DFT results

formula  symmetry  system  measured  functional  remark  bulk modulus [GPa]
MoPd₅  P6̄2m  -  -  r2SCAN  -  214
CsSrBi  P4/nmm  -  -  PET-OMat-S (machine-learned potential)  -  13
YScCSe  P6₃mc  -  -  r2SCAN  -  112
La₆GaPb₂  Amm2  -  -  SevenNet-l3i5 (machine-learned potential)  doubtful: it relaxed to a cell whose proportions differ from the given one's by over 8%  39
Nb2Ti3V4  P-3m1  -  -  SevenNet-l3i5 (machine-learned potential)  doubtful: it relaxed to a cell whose proportions differ from the given one's by over 8%  144
SrBa₂YTe₄  P2/m  constrained to the SrCa₂YTe₄ lattice  -  HSE06  -  70
Ti3Pt12Cu  P4/mmm  on the lattice of Mn3Pt12Cu  -  PBEsol  -  284
ZnY₂GeN₄  I4̄2m  -  -  PET-OMat-S (machine-learned potential)  -  112
LiScRhPt  F-43m  -  -  HSE06  -  131
Cs₂PdS₂  Immm  -  -  SevenNet-l3i5+D3(BJ) (machine-learned potential)  -  35
BeIn5O8  F-43m  -  -  MACE-MPA-0 (machine-learned potential)  -  115
Rh4Zn3P  I4/mmm  -  -  PET-MAD-S 1.6 (machine-learned potential)  -  185
TiS₂Br₂  C2/m  -  -  PET-OMAD-S+D3(BJ) (machine-learned potential)  -  30
Cu₂GaBSe₄  Ama2  -  -  PET-MAD-S 1.6 (machine-learned potential)  -  73
CaPt₃B  P4mm  -  -  PBEsol  -  178
Co5Pt2PdNi2  P4/mmm  -  -  MACE-MPA-0 (machine-learned potential)  -  210
CaO  -  -  bulk modulus = 114.7 GPa (lime, single crystal, 298 K, adiabatic)  r2SCAN  -  117
Ba₅BiAsO₂  Cm  -  -  SevenNet-0+D3(BJ) (machine-learned potential)  -  30
NbIr₂  C2/m  constrained to the CrIr₂ lattice  -  r2SCAN  -  545
Sr2AuSn  Amm2  on the lattice of Sr2AuAl  -  MACE-MPA-0 (machine-learned potential)  -  40
Pb₃HgSe₄  P1  -  -  GFN1-xTB (tight binding)  doubtful  86
Ti₄IrRh₃As₄  P4̄3m  -  -  r2SCAN  -  174
RhPd3  Pmmn  on the lattice of RhNi3  -  r2SCAN  -  642
MgNi₂  Fd3̄m  -  -  LDA  -  150